First-principles data

Task: estimate the r2SCAN+rVV10 result for the etch step (*Si)2Ge(OH)2 + H2O(g) → (*Si)Ge(OH)3 + *SiH (H2O breaking the Ge-Si back bond; once the site has reacted with 1 H2O) on Si<sub>0.5</sub>Ge<sub>0.5</sub>(100)-(2×1):H (one H per dimer atom) (at the Ge that starts bonded to O at 1.79, O at 1.80, Si at 2.40 and Si at 2.41 Å, whose 2.41 Å bond breaks, 1.22 nm² cell) (remark: one random arrangement of the alloy).
Answer: Ge-O distance at the transition state (a bond that the reaction forms) 2.01 Å, Si-H distance at the transition state (a bond that the reaction forms) 2.23 Å, scissile O–H bond length in the transition structure 1.00 angstrom and scissile Ge–Si bond length in the transition structure 3.45 angstrom

Task: estimate the r2SCAN+rVV10 result for the etch step (*Ge)2(*GeCl)GeCl + H2O(g) → (*Ge)2GeCl(OH) + *GeHCl (H2O breaking the Ge-Ge dimer bond) on Ge(100)-(2×1), with one Cl on each dimer atom (1.28 nm² cell).
Answer: Ge-O distance at the transition state (a bond that the reaction forms) 1.89 Å, Ge-H distance at the transition state (a bond that the reaction forms) 1.77 Å, scissile O–H bond length in the transition structure 1.23 angstrom, scissile Ge–Ge bond length in the transition-state geometry 3.60 angstrom and lower-bound value of the transition structure's imaginary frequency 725 cm^-1

Task: estimate the r2SCAN+rVV10 result for the etch step (*Si)GeF3 + H2O(g) → *SiH + GeF3(OH)(g) (H2O breaking the last Ge-Si back bond) on Si(111) with a monolayer of H (one on each outermost Si atom) (1.15 nm² cell).
Answer: Ge-O distance at the transition state (a bond that the reaction forms) 1.89 Å, Si-H distance at the transition state (a bond that the reaction forms) 1.74 Å, scissile O–H bond length in the transition structure 1.40 angstrom, scissile Ge–Si bond length in the transition structure 2.75 angstrom and lower-bound value of the transition structure's imaginary frequency 1149 cm^-1